1. KMnSnI₅ [C2/c]: r2SCAN+U+rVV10 largest spin moment within a sphere 4.51 μB
2. Y3CrAl3Ge2 [P-62m]: r2SCAN meta-GGA largest spin moment within a sphere 3.03 μB
3. Cr₃Ga [Pm3̄n]: r2SCAN meta-GGA largest spin moment within a sphere 2.96 μB
4. Li2MnCr(PO4)2 [P21/m]: r2SCAN+U largest spin moment within a sphere 4.24 μB